Calculated properties

Nb3S4 [P63/m] by r²SCAN → (1/ρ)(dρ/dT) at 300 K 0.37 % per K, electrical resistivity at 77 K 57 μΩ cm, 8 nm wire resistivity at 300 K along the best of three axes 180 μΩ cm, current-weighted electron mean free path at 300 K 1.3 nm, Drude momentum relaxation time at 300 K 4.4 fs, electronic thermal conductivity LσT at 300 K (Wiedemann–Franz) 1.9 W m⁻¹ K⁻¹
InSb-IV [Cmcm] by r²SCAN → (1/ρ)(dρ/dT) at 300 K 0.34 % per K, electrical resistivity at 77 K 6.3 μΩ cm, 8 nm wire resistivity at 300 K along the best of three axes 26 μΩ cm, current-weighted electron mean free path at 300 K 5.4 nm, Drude momentum relaxation time at 300 K 4.3 fs, electronic thermal conductivity LσT at 300 K (Wiedemann–Franz) 26 W m⁻¹ K⁻¹
HoB₁₂ [Fm-3m] by r²SCAN → (1/ρ)(dρ/dT) at 300 K 0.48 % per K, electrical resistivity at 77 K 0.81 μΩ cm, 8 nm wire resistivity at 300 K along the best of three axes 22 μΩ cm, current-weighted electron mean free path at 300 K 21 nm, Drude momentum relaxation time at 300 K 18 fs, electronic thermal conductivity LσT at 300 K (Wiedemann–Franz) 79 W m⁻¹ K⁻¹
YRh₂Si₂ [I4/mmm] by r²SCAN → (1/ρ)(dρ/dT) at 300 K 0.39 % per K, electrical resistivity at 77 K 2.2 μΩ cm, 8 nm wire resistivity at 300 K along the best of three axes 23 μΩ cm, current-weighted electron mean free path at 300 K 9.6 nm, Drude momentum relaxation time at 300 K 14 fs, electronic thermal conductivity LσT at 300 K (Wiedemann–Franz) 39 W m⁻¹ K⁻¹
Rh5Zn4Ga [P4/mmm] by r²SCAN → (1/ρ)(dρ/dT) at 300 K 0.36 % per K, electrical resistivity at 77 K 0.81 μΩ cm, 8 nm wire resistivity at 300 K along the best of three axes 15 μΩ cm, current-weighted electron mean free path at 300 K 21 nm, Drude momentum relaxation time at 300 K 26 fs, electronic thermal conductivity LσT at 300 K (Wiedemann–Franz) 150 W m⁻¹ K⁻¹
NbB₂ [I4₁/amd] by r²SCAN → (1/ρ)(dρ/dT) at 300 K 0.46 % per K, electrical resistivity at 77 K 0.73 μΩ cm, 8 nm wire resistivity at 300 K along the best of three axes 16 μΩ cm, current-weighted electron mean free path at 300 K 7.1 nm, Drude momentum relaxation time at 300 K 7.7 fs, electronic thermal conductivity LσT at 300 K (Wiedemann–Franz) 78 W m⁻¹ K⁻¹
Y₂Ni₂Sn [Immm] by PBEsol + spin-orbit coupling → (1/ρ)(dρ/dT) at 300 K 0.35 % per K, electrical resistivity at 77 K 6.5 μΩ cm, 8 nm wire resistivity at 300 K along the best of three axes 43 μΩ cm, current-weighted electron mean free path at 300 K 4.8 nm, Drude momentum relaxation time at 300 K 11 fs, electronic thermal conductivity LσT at 300 K (Wiedemann–Franz) 21 W m⁻¹ K⁻¹
Th₂Pd [I4/mcm] by PBEsol + spin-orbit coupling → (1/ρ)(dρ/dT) at 300 K 0.34 % per K, electrical resistivity at 77 K 15 μΩ cm, 8 nm wire resistivity at 300 K along the best of three axes 76 μΩ cm, current-weighted electron mean free path at 300 K 2.5 nm, Drude momentum relaxation time at 300 K 6.5 fs, electronic thermal conductivity LσT at 300 K (Wiedemann–Franz) 11 W m⁻¹ K⁻¹
alpha-V₃S by r²SCAN → (1/ρ)(dρ/dT) at 300 K 0.39 % per K, electrical resistivity at 77 K 20 μΩ cm, 8 nm wire resistivity at 300 K along the best of three axes 140 μΩ cm, current-weighted electron mean free path at 300 K 1.3 nm, Drude momentum relaxation time at 300 K 6.9 fs, electronic thermal conductivity LσT at 300 K (Wiedemann–Franz) 3.9 W m⁻¹ K⁻¹
Pd₂CuZn₃ [P4/mmm] by r²SCAN → (1/ρ)(dρ/dT) at 300 K 0.35 % per K, electrical resistivity at 77 K 1.1 μΩ cm, 8 nm wire resistivity at 300 K along the best of three axes 20 μΩ cm, current-weighted electron mean free path at 300 K 19 nm, Drude momentum relaxation time at 300 K 16 fs, electronic thermal conductivity LσT at 300 K (Wiedemann–Franz) 120 W m⁻¹ K⁻¹
Zn15Ga [P-6m2] by r²SCAN → (1/ρ)(dρ/dT) at 300 K 0.34 % per K, electrical resistivity at 77 K 2.7 μΩ cm, 8 nm wire resistivity at 300 K along the best of three axes 23 μΩ cm, current-weighted electron mean free path at 300 K 9.9 nm, Drude momentum relaxation time at 300 K 6.2 fs, electronic thermal conductivity LσT at 300 K (Wiedemann–Franz) 59 W m⁻¹ K⁻¹
ordered W₀.₂₅Mo₀.₇₅ [R-3m] by PBEsol + spin-orbit coupling → (1/ρ)(dρ/dT) at 300 K 0.38 % per K, electrical resistivity at 77 K 0.63 μΩ cm, 8 nm wire resistivity at 300 K along the best of three axes 11 μΩ cm, current-weighted electron mean free path at 300 K 14 nm, Drude momentum relaxation time at 300 K 13 fs, electronic thermal conductivity LσT at 300 K (Wiedemann–Franz) 130 W m⁻¹ K⁻¹
BaPdSb₂ [Cmcm] by PBEsol + spin-orbit coupling → (1/ρ)(dρ/dT) at 300 K 0.34 % per K, electrical resistivity at 77 K 8.4 μΩ cm, 8 nm wire resistivity at 300 K along the best of three axes 40 μΩ cm, current-weighted electron mean free path at 300 K 7.4 nm, Drude momentum relaxation time at 300 K 11 fs, electronic thermal conductivity LσT at 300 K (Wiedemann–Franz) 19 W m⁻¹ K⁻¹
RhHf₂N₂ [I4/mmm] by r²SCAN → (1/ρ)(dρ/dT) at 300 K 0.40 % per K, electrical resistivity at 77 K 2.3 μΩ cm, 8 nm wire resistivity at 300 K along the best of three axes 18 μΩ cm, current-weighted electron mean free path at 300 K 8.8 nm, Drude momentum relaxation time at 300 K 11 fs, electronic thermal conductivity LσT at 300 K (Wiedemann–Franz) 45 W m⁻¹ K⁻¹
fcc Pb by PBEsol + spin-orbit coupling → (1/ρ)(dρ/dT) at 300 K 0.34 % per K, electrical resistivity at 77 K 5.3 μΩ cm, 8 nm wire resistivity at 300 K along the best of three axes 34 μΩ cm, current-weighted electron mean free path at 300 K 4.2 nm, Drude momentum relaxation time at 300 K 2.9 fs, electronic thermal conductivity LσT at 300 K (Wiedemann–Franz) 34 W m⁻¹ K⁻¹
ZrGeSb [P4/nmm] by PBEsol + spin-orbit coupling → (1/ρ)(dρ/dT) at 300 K 0.37 % per K, electrical resistivity at 77 K 3.0 μΩ cm, 8 nm wire resistivity at 300 K along the best of three axes 36 μΩ cm, current-weighted electron mean free path at 300 K 9.6 nm, Drude momentum relaxation time at 300 K 13 fs, electronic thermal conductivity LσT at 300 K (Wiedemann–Franz) 35 W m⁻¹ K⁻¹